Calculated properties

At the PBE0-D3(BJ) on r²SCAN+rVV10 geometries level, the reaction Ta-N + H2 → Ta-H + H-N of one molecule with one Ta-N bond in amorphous Ta3N5 (at one 2.18 Å bond picked as typical, with the attacked Ta bonded to 6 N, and the leaving N to 3 Ta at angles of 92° and 95° to the bond) (remark: barely checked against measurements; a learned potential made the glass; probably about 0.2 eV too low, to judge by coupled cluster on molecules; the search is unsure in glasses with a metal; includes the molecule's move from another atom, where it may react more easily; the attacked bond doesn't fully break) shows an activation energy relative to the molecule's lowest-energy state next to the bond of 0.66 eV.
At the TASK level, a •O=Hf2 center near the interface of a-HfO2 with single-layer WS2 (1.5 Å into the amorphous HfO2 from interface 2) (remark: one site in one model; one charge is only metastable; the same calculation in HSE06 missed its lab check) shows a Fermi level at the +1/0 charge-state crossover, relative to the monolayer WS2 VBM of -0.25 eV, a Fermi level at the +1/-1 charge-state crossover, relative to the monolayer WS2 VBM of -0.24 eV and a Fermi level at the 0/-1 charge-state crossover, relative to the monolayer WS2 VBM of -0.22 eV.
According to harmonic transition-state theory on rev-vdW-DF2, the reaction Mo((CH3)3CN)2Cl2* → Mo((CH3)3CN)2Cl* + Cl* on Mo(110) precovered with 2.3 (CH3)3CN per nm² (1.75 nm² cell) (remark: this method missed its lab check on clean surfaces' barriers; the saddle has no imaginary mode on a rigid slab; may be too fast, as any rise to the separated fragments isn't counted) has a decadic logarithm of the reactive sticking coefficient at 300 °C in the absence of blocking by the layer of 0.0.
At the r2SCAN level, a Zn atom (neighbours O at 2.01, 2.01, 2.01 and 2.01 Å; nearest metal Zn at 2.72 Å; 6.38 Å from the defect) at an O vacancy holding one H (charge 0; as H on metal; the missing O was bonded to 2 Ga and 1 Zn; nearest metals Ga at 1.8 Å, Ga at 1.9 Å, Zn at 3.3 Å, Ga at 3.3 Å and Ga at 3.3 Å) in amorphous Ga-Zn mixed oxide with a molar Ga-to-Zn ratio of 2:1 (remark: a learned potential made the glass; the structure isn't a minimum in HSE06; it may ionize in a larger cell; this form is never the stable one in HSE06) shows a s-like net spin within the atom's PAW radius of 0.006 electrons, a n_p↑ − n_p↓ within the atomic PAW sphere of 0.002 electrons and a local d spin magnetization in the PAW sphere of 0.000 electrons.
According to r²SCAN+rVV10, (111)-oriented polar orthorhombic Hf0.5Zr0.5O2 (space group Pca2_1) between short-circuited (0001)-oriented ruthenium electrodes (6 cation planes thick, ordered alloy, hcp Ru strained to fit the film, abrupt single-domain model, polarization counted from cubic fluorite, with Pt in place of the metal of the electrode's first plane at its top interface, polarized away from the top interface) (remark: not checked against measurements) has an out-of-plane polarisation at the film centre normalised to the bulk value of 91 %.
At the r2SCAN level, an O atom (bonded to 2 In and 1 Ga at 1.81 to 2.12 Å) in amorphous In-Ga-Zn-O (In:Ga:Zn = 1:2:1) (defect-free, quenched sample 5) (remark: such values missed their lab check; a learned potential made the glass) shows a ¹⁷O quadrupole coupling constant (C_Q) of 4.41 MHz and an asymmetry parameter of the nuclear quadrupole interaction of 0.73.
At the LAK on r²SCAN geometries level, a Zn atom (bonded to 4 O; 3.92 Å from the defect) (the lower in coupling of 2 such) at an O vacancy holding one H (charge +1; as H on metal; the missing O was bonded to 1 Ga and 3 Zn; nearest metals Zn at 1.9 Å, Zn at 1.9 Å, Ga at 2.4 Å, Zn at 3.0 Å and Ga at 3.4 Å) in amorphous In-Ga-Zn-O (In:Ga:Zn = 1:3:2) (remark: such values missed their lab check; a learned potential made the glass; the sign means little, as η is near 1) shows a ⁶⁷Zn quadrupolar coupling constant C_Q of 19.9 MHz.
At the HSE06 on r²SCAN geometries level, a Zn atom (bonded to 3 O at 1.86 to 1.98 Å) in amorphous In-Zn mixed oxide with a molar In-to-Zn ratio of 1:3 (defect-free, quenched sample 7) (remark: such values missed their lab check; a learned potential made the glass) shows a ⁶⁷Zn quadrupolar coupling constant C_Q of 45.6 MHz.
According to r²SCAN-D4//ωB97X-D3(BJ), the gas-phase protolysis Ru(CH2CHCH2)2(cod) + HCOOH → Ru(CH2CHCH2)(HCOO)(cod) + CH3CHCH2 (cod: 1,5-cyclooctadiene) (remark: the same calculation in ωB97M-V missed its lab check on transition metals' reaction enthalpies) has a reaction enthalpy ΔH_r (298 K) of -35.6 kJ mol⁻¹.
At the HSE06 level, a silicon vacancy (V_Si) in the vicinity of the Si(111)-SiO2 interface (0.7 Å into the Si from interface 2, at a site bonded to 1 O + 3 Si) (remark: one site in one model; this method missed its lab check) shows a Fermi contact coupling of 29Si at the atom carrying the most spin, charge state +1 of -114.8 MHz.
At the r²SCAN+rVV10 on r²SCAN geometries level, (01-12) cleavage of titanium disilicide [P6222, No. 180] (C40 structure, cut between atomic planes 0.44 Å apart, with 1 Si per cell outermost on one side and 2 Si per cell on the other) (remark: not checked against measurements; r2SCAN probably overstates the clean faces' magnetism) shows a relaxed W_sep (1×1 cell, total for the two surfaces) of 4.46 J/m², an unrelaxed work of separation (both surfaces combined) of 5.07 J/m² and a maximum traction under rigid separation (estimated at the r2SCAN peak-traction opening) of 32.0 GPa.
At the PBEsol level, zinc blende AlN with C on 2.08% of the anion sites and O on 2.08% of the anion sites (stress-free, Al48CN46O cell) (remark: not checked against measurements) shows an a of 4.381 Å.
At the rev-vdW-DF2 on r²SCAN+rVV10 geometries level, one NO molecule in As2Se3 glass (at one cell's lowest site, centred 2.8 Å from the nearest atom of the undisturbed glass, closest contact N to Se 2.75 Å) (remark: not checked against measurements; a learned potential made the glass; the search can miss sites where the gas takes an electron or reacts) shows an incorporation energy E_inc (free-gas reference, negative means bound) of -0.43 eV.
According to BEEF-vdW on rescaled rev-vdW-DF2 geometries, outward Cl diffusion at Ti(0001) (1.9 Cl atoms/nm², from its most stable site up to 2.15 Å deep to that on the surface) (remark: not checked against measurements; magnetic, but relaxed without spin) has an overall ΔE‡ (no ZPE correction) of 0.10 eV.
According to r2SCAN, diffusion of the O vacancy along the Σ13 (510)[001] symmetric tilt grain boundary in rock-salt MgO (charge +2) (remark: this method missed its lab check; no finite-size charge correction) has a migration barrier along [001] of 1.47 eV, a migration barrier along [1-50] of 2.33 eV and a lowest activation energy for migration along the boundary minus that in the bulk of -0.76 eV.
At the HSE06 level, a substitutional Rh impurity at the Sb site (Rh_Sb) in BiSbTe3 [P2/m, No. 10] (an ordered alloy, with the pure elements as reservoirs) (remark: an unsure finite-size correction; a hybrid suits this metal reservoir poorly; not checked against measurements) shows a defect formation energy at mid-gap of -0.64 eV, an energetically most favorable charge state, Fermi level halfway between VBM and CBM of 0.00 e and a formation energy at the VBM for charge state 0 of -0.64 eV.
According to r2SCAN, a defect pair of the N vacancy and a substitutional Ca impurity at the Al site (V_N–Ca_Al) in w-aluminum nitride (charge +2, atom: N with 3 Al at 1.83 to 1.84 Å and 1 Ca at 2.21 Å, 2.2 Å from the defect) has a ground-state Bader charge of N of -2.29 e and a shift in the QTAIM atomic charge of N from its value in the defect-free crystal of 0.11 e.
According to harmonic transition-state theory on RPBE//rev-vdW-DF2, the reaction Ni(CH3C(CH2)CH3)Cl* → NiCl* + CH3C(CH2)CH3* on Al-terminated NiAl(100) (remark: a bond is so stretched that an adsorbate may be little more than its pieces; the barrier may be too low, as DFT didn't follow the whole path) has a log10 of the forward rate constant in s⁻¹ at 200 °C of 6.5, a log10 of the forward rate constant in s⁻¹ at 300 °C of 7.7 and a log10 of the forward rate constant in s⁻¹ at 400 °C of 8.5.
According to LAK ΔSCF on r²SCAN geometries, a Ga atom (neighbours O at 1.81, 1.85 and 1.85 Å; H at 1.62 Å; nearest metal Ga at 3.09 Å; 1.62 Å from the defect) at an O vacancy holding two H (charge 0; as two H on metals; the missing O was bonded to 3 Ga; nearest metals Ga at 1.8 Å, Ga at 2.1 Å, Ga at 2.2 Å, Ga at 3.1 Å and Zn at 3.4 Å) in amorphous Ga-Zn mixed oxide with a molar Ga-to-Zn ratio of 5:1 (remark: not checked against measurements; a learned potential made the glass) has a ΔE_B(Ga 2p) with respect to the pristine-film Ga average of -0.22 eV.
At the r²SCAN on r²SCAN+rVV10 geometries level, an O atom (in C4H10AlO; bonded to C and Al, and to Hf of the surface) of the adsorbed product of the step O-H* + AlMe2(OiPr) → O-AlMe(OiPr)* + CH4 on hydroxyl-covered m-HfO2(-111) with terminal OH at 2.3/nm², bridging OH at 2.3/nm² and H2O at 2.3/nm² (coverage 0.76 per nm²) (remark: the product may have lower forms) shows a Bader charge on O in the ground state of -1.35 e, a q_Bader(O) with the core hole (hole charge included) of -0.79 e and an increase in the adsorbate's Bader electron population with the core hole (an overestimate of the charge transfer) of 0.17.
According to r²SCAN+rVV10, a free-standing (110) film of 4 cation layers cut from rutile (P42/mnm) SnO2 (2×1 cell, with 1 × (O replaced by 2 Cl) on each face per 43 Å² cell) (remark: not checked against measurements) has an average bond length of 3-fold coordinated surface O of 2.06 Å and an average q_Bader of surface O bound to 3 cations of -1.28 e.
According to harmonic transition-state theory on rev-vdW-DF2, the reaction Rh(CH2CHCHCH2)(Cp)* → Rh(CH2CHCCH2)(Cp)* + H* on Rh(111) (remark: this method missed its lab check on barriers; an adsorbate's ring lies on the surface, and has nearly left its metal) has a log10 of the forward rate constant in s⁻¹ at 200 °C of 7.0, a log10 of the forward rate constant in s⁻¹ at 300 °C of 7.9 and a log10 of the forward rate constant in s⁻¹ at 400 °C of 8.6.
According to HSE06 (relaxed in HSE06), interstitial H in loosely packed, low-density amorphous InGaZnO4 (5.24 g/cm³) (29 sampled sites that can trap electrons, Fermi level at the conduction band minimum) (remark: a learned potential made the glass) has a fraction of sites where charge state -1 has the lowest formation energy of 3 %.
At the rev-vdW-DF2 level, the band of the Al-O stretch of OH bonded to two Al (mixed with the rock of CH3 bonded to Si; antisymmetric Si-C stretch of CH3 bonded to Si; one mode per cell) at the reacting site before the step O-SiMe3* + ZnEt2 → O-ZnEt* + SiMe3Et (earlier: SiMe3(NMe2) binds at O-H and loses NMe2 as HNMe2) on hydroxylated α-Al2O3(0001), with 15.3 bridging OH per nm² (1.4 nm² cell) (remark: such values missed their lab check in r2SCAN+rVV10) shows an ω_harm of 640 cm-1.
At the HSE06 level, the oxygen-vacancy–nitrogen complex near the interface of m-HfO2(001) grown on a-SiO2 (0.8 Å into the monoclinic HfO2 from interface 2) (remark: one site in one model; a metastable level; this method missed its lab check) shows a trap energy above the monoclinic HfO2 valence band, +1/0 transition of 2.65 eV and a trap energy above the monoclinic HfO2 valence band, 0/-1 transition of 2.48 eV.
According to G0W0@ωB97X-D3(BJ)//ωB97X-D3(BJ), gaseous GaMe2(hmds) (name: (bis(trimethylsilyl)amido)dimethylgallium) (remark: not checked against measurements) has a binding energy of the occupied level numbered 2 from the HOMO, degenerate sets counted once of 9.9 eV, a binding energy of the occupied level numbered 3 from the HOMO, degenerate sets counted once of 10.1 eV, a binding energy of the occupied level numbered 4 from the HOMO, degenerate sets counted once of 10.6 eV, a binding energy of the occupied level numbered 5 from the HOMO, degenerate sets counted once of 11.4 eV, a binding energy of the occupied level numbered 6 from the HOMO, degenerate sets counted once of 11.4 eV and a binding energy of the occupied level numbered 7 from the HOMO, degenerate sets counted once of 11.7 eV.
According to HSE06, a defect pair of the N vacancy and a substitutional Sn impurity at the Ga site (V_N–Sn_Ga) in wurtzite gallium(III) nitride (charge +1, spin 1/2, about C1 symmetry, nucleus: Ga with 3 N at 1.92 to 1.96 Å, with the most spin) has a nuclear quadrupole coupling constant (NQCC) of gallium-69 of 43.4 MHz, a nuclear quadrupole coupling asymmetry η of 0.38, a net unpaired spin inside the atomic Voronoi polyhedron of 0.179 electrons, a spin-up minus spin-down s occupation in the atom's PAW sphere of 0.037 electrons, a N_p↑ − N_p↓ in the atom's PAW sphere of 0.060 electrons and a d-projected spin magnetization within the atom's PAW sphere of 0.005 electrons.
According to r²SCAN-D4/SMD//B3LYP-D4, the aqueous etch step in which water breaks the Si-O bond of the Hf-silicate cluster SiF3-OHf(OH)3 with the aid of H3PO4 (3 further explicit waters, etchant at 1 mol/L, associative path) (remark: this method missed its lab check; the change with temperature is unreliable; the metal has fewer neighbors than in many solids, so may react far more easily than its film; the metal may hold too few waters; forms with a further bridge, which can be much lower, were left out) has a per-bond log10 TST rate (rate in s⁻¹) for 1 M etchant at T = 80 °C of 5.7 and a per-bond log10 TST rate (rate in s⁻¹) for 1 M etchant at T = 160 °C of 6.8.
According to B2GP-PLYP-D3(BJ)//ωB97X-D3(BJ), the gas-phase dissociative ionization e⁻ + SiCl3(iPr-amd) → SiCl3 + iPr-amd⁺ (rearranged) + 2 e⁻ (iPr-amd: N,N'-diisopropylacetamidinato) (remark: not checked against measurements) has a thermochemical threshold E_th(0 K) of 9.77 eV.
According to PBEsol ΔSCF on r²SCAN geometries, C on O's site next to Sr on Zr's site in monoclinic ZrO2 [P21/c] (charge +2, on the O site with 3 Zr at 2.05 to 2.16 Å, atom: O with 1 C at 1.31 Å, 2 Zr at 2.16 to 2.35 Å and 1 Sr at 2.40 Å, 1.3 Å from the defect) (remark: such values missed their lab check) has an O 1s binding energy shift with respect to the corresponding site in the pristine bulk of 3.12 eV and an O 1s core-level binding energy shift relative to the average over O sites in the perfect crystal of 2.90 eV.
At the r²SCAN+rVV10//rev-vdW-DF2 level, the reaction AlH(N(CH3)3)* → AlH* + N(CH3)3* on Al/Cu-terminated θ-CuAl2(101) (remark: this method puts whole depositions too far uphill) shows a ΔE_rxn (species adsorbed separately) of 0.16 eV.
According to rev-vdW-DF2, a bilayer of GaSe-type In2SSe (S-In-In-Se from the bottom) on InSe in AbbA AccA stacking (sites lettered from the bottom, anions in capitals, strained to a common lattice) (remark: not checked against measurements; sensitive to the choice of valence shells) has a ΔE w.r.t. AbbA BaaB stacking of 85.80 meV per unit cell and a vdW gap d_vdW (atomic plane to atomic plane) of 3.734 Å.